Calculated properties

Calculations on cubic Cs2KInI6 [Fm-3m, no. 225] (-2.4% (001) biaxial strain) with PBE yield a me* of 0.31 m0.